First-principles data

r²SCAN predicts that GaP (+2% uniaxial deformation along [110]) has a wavenumber of the lowest-lying optical phonon at the Brillouin zone centre (negative if imaginary) of 353.4 1/cm.

GGA-PBEsol gives CdN2 [Pna21] a density of 6.530 g cm⁻³, an avg. NN distance rNN of 1.676 Å, a unit cell dimension a of 8.350 Å, a cell length b of 4.478 Å, a length of lattice vector c of 3.820 Å and a ⟨d⟩ from the N site to its 2 NNs of 1.461 Å.

SCAN predicts that PdAu2In3 [R3m] (remark: doubtful: it includes the strain energy of another functional's geometry) has a heat of formation of -0.33 eV atom⁻¹.

GGA-PBEsol predicts that TiV3O8 [P2/m] (at p = 15 GPa) has a magnetic moment per atom of 0.25 μ_B/atom.

GGA-PBEsol gives ScCu3In2O6 [C2/m] (+0.5% uniaxial strain along [010]) a V/N of 13.4 Å3/atom.

r²SCAN gives BaSrTiZrO6 [Pmmm] a V/N of 13.4 Å3/atom.

r²SCAN predicts that ordered RbTa0.5Nb0.5O3 [Pmm2] (at p = 5 GPa) has a V/N of 13.0 Å3/atom.

GGA-PBEsol predicts that V2TaMoC4 [C2/m] has a heat of formation of -0.40 eV atom⁻¹.

In experiments on unstrained WSe2 (2H, P63/mmc), the band gap is 1.2 eV (bulk, indirect). GW (G0W0@PBE) predicts that 2H-WSe2 (-3.6% uniaxial deformation along [0001]) (remark: doubtful) has a computed bandgap of 1.16 eV.

GGA-PBE gives SnAlAsSe [P4/mmm] a V/N of 23.0 Å3/atom.

PET-MAD-S 1.6 (machine-learned potential) gives BGaAl2Sb4 [Cm] a Debye temperature ΘD from the average sound velocity of 303.6 K.

PET-OMat-S (machine-learned potential) predicts that akimotoite (MgSiO3) has a total energy with respect to the P21/c structure of 112.3 meV atom⁻¹.

GGA-PBEsol gives Ga2AlP2As [P3m1] a computed bandgap of 1.20 eV.

DFT-LDA predicts that a sheet of ZrBr2 has a heat of formation of -1.68 eV atom⁻¹.

GGA-PBEsol predicts that ScInN2 [I41/amd] (at 15 GPa) has a computed bandgap of 1.71 eV.

PET-OMat-S (machine-learned potential) predicts that C15b MgCu4Sn (-1% uniaxial deformation along [110]) has an E(ε) − E(0) of 0.645 meV atom⁻¹ and a uniaxial stress (tension positive) of -1.427 GPa.

PET-OMAD-S (machine-learned potential) gives a 2D sheet of MoReS4 (biaxial strain ε∥ = +1%) an E(ε) − E(0) of 2.138 meV atom⁻¹ and an average in-plane stress σ2D (+ tensile, − compressive) of 1.207 N/m.

PET-MAD-S 1.6 (machine-learned potential) gives ZnSnN2 [R3m] a V/N of 13.6 Å3/atom.

PET-OMat-S (machine-learned potential) predicts that CeCu3GaAl [P2/m] has a shear modulus (VRH average) of 55.47 GPa and a VRH Young's modulus of 139.3 GPa.

GGA-PBE predicts that cubic perovskite CsPbF3 (biaxially strained by +2% in the (001) plane, cell otherwise fixed) (remark: doubtful) has a wavenumber of the lowest-lying optical phonon at the Brillouin zone centre (negative if imaginary) of -54.53 1/cm.

LAK predicts that ordered Cd0.5Zn0.5O [P3m1] (under biaxial strain of +1.5% in the (0001) plane) has a computed lowest direct band-gap energy E_dir of 0.438 eV.

vdW-DF-C09 predicts that Ga4N2PAs [I-42m] (remark: doubtful: it includes the strain energy of another functional's geometry) has a heat of formation of -0.28 eV atom⁻¹.

GGA-PBE gives ordered In0.5Ga0.5P0.5Sb0.5 [P3m1] (under biaxial strain of +0.5% in the (0001) plane) a V/N of 28.3 Å3/atom.

r²SCAN gives beta-pyrochlore CsOs2O6 (under biaxial strain of -1.5% in the (001) plane) a V/N of 14.4 Å3/atom.